First-principles data

[LDA] IrSF (P3m1, #156), two-dimensional crystal, 1-layer-thick film: theoretical minimum direct band gap = 2.183 eV
[HSE06] CdGa₂HfO₆(112̄0) slab (P3̄m1, #164), thickness t = 5.1 Å: theoretical minimum direct band gap = 3.675 eV
[r²SCAN] IrB(010) slab (Pnma, #62), thickness t = 3.8 Å (remark: doubtful: it includes the strain energy of another functional's geometry): surface energy = 2.21 J/m2
[r²SCAN] PbSnSTe (Cm), (010) surface, 10.7 Å film: surface energy = 0.31 J/m2
[WC] Mg₃Y₃PtPd₂(101̄0) slab (P6̄2m, #189), thickness t = 12.6 Å: electron work function = 2.54 eV
[LDA] Sn₃S₅Se (P31m, #157), two-dimensional crystal, 2-layer stack (remark: doubtful): E_vac − E_VBM = 6.49 eV
[GGA-PBEsol] InGa₂As₂Sb(100) slab (I4̄m2, #119), thickness t = 8.4 Å: E_vac − E_VBM = 4.67 eV
[HSE06] Zr2TiNbN4 (P4mm) (remark: doubtful: it includes the strain energy of another functional's geometry): E_f = -1.60 eV atom⁻¹
[HSE06] MgNi6Ge6 (P6/mmm), (10-11) surface, 3.8 Å film: D(E) averaged from about 0.2 eV below to about 0.2 eV above EF = 0.385 states/eV per atom
[r²SCAN] ScFe8Al3 (P3m1), neutral Al vacancy (next to 4 Al and 12 Fe), 36-atom cell: mean radial shift ⟨Δr⟩ of the defect's first neighbours (negative if inward) = 0.003 Å, maximum host-atom displacement = 0.059 Å
[DD-r2SCANH] In₃AlGa₂P₆ (Cm, #8): theoretical VBM–CBM gap = 2.20 eV
[r²SCAN] Sr₄GeS₅ (I4, #79), In on the Sr site (InSr), 1 in every 16 substituted (remark: doubtful: the cells may differ in a second way, such as a distortion that only some of them made, so their differences needn't come from the stated change): theoretical largest energy gap near the Fermi level = 1.006 eV, theoretical E_gap (HOMO-LUMO) = 0.552 eV
[r2SCAN+SOC] TiMoC (R3m, #160), N on the C site (NC) (site 2 of 2), 1 in every 8 substituted: substitution energy = -1.26 eV
[HISS] HfSnSSe3, neutral Se vacancy (site 3 of 3) in a sheet, 24-atom cell (remark: doubtful): E_vac − E_VBM = 6.46 eV
[r²SCAN] wolframite-type MgMoO4 (P2/c), Ag substituting for Mg, 1 in 4: total spin magnetic moment of the cell = 1 μ_B, largest on-site spin moment = 0.463 μ_B
[r²SCAN] Mg8La (I4/mmm), (110) surface, 6.8 Å film: D(E) averaged from about 0.2 eV below to about 0.2 eV above EF = 0.530 states/eV per atom
[optPBE-vdW] RuNiCu₈Al₂ (P3m1, #156), neutral Ru-on-Cu antisite (RuCu) (site 8 of 8), calculated in a cell of 36 atoms: D(E) averaged from about 0.4 eV below to about 0.4 eV above EF = 0.582 states/eV per atom
[GGA-PBEsol] Pb₄Sn₃S₄Se₃ (Cm, #8), neutral Sn-site vacancy (VSn) (site 3 of 3), 42-atom supercell, referenced to the pure elements: ΔEf = 1.27 eV
[r2SCAN+rVV10] KAgF₃(100) slab (Pnma, #62), thickness t = 6.2 Å: theoretical VBM–CBM gap = 0.00 eV
[HSE06] Nb₄NiInC₂ (P6̄m2, #187): D(E) averaged from about 0.2 eV below to about 0.2 eV above EF = 0.352 states/eV per atom
[GGA-PBEsol] ordered KCaP₀.₅As₀.₅ (P4mm, #99), neutral H at an interstitial site (Hᵢ), 24-atom supercell, referenced to the pure elements: ΔEf = 1.13 eV
[optB88-vdW] La₂Ru₅Si₄ (Fmmm, #69): D(E) averaged from about 0.4 eV below to about 0.4 eV above EF = 0.366 states/eV per atom
[r²SCAN] TiTaNb₂N₄(110) slab (P4mm, #99), thickness t = 8.6 Å: D(E) averaged from about 0.2 eV below to about 0.2 eV above EF = 0.410 states/eV per atom
[LDA] ordered Mg₀.₄Cd₀.₄Hg₀.₂Te (Cm, #8), I on the Te site (ITe) (next to 2 Hg and 2 Mg), 1 in every 15 substituted (remark: doubtful: it includes the strain energy of another functional's geometry): substitution energy = 0.30 eV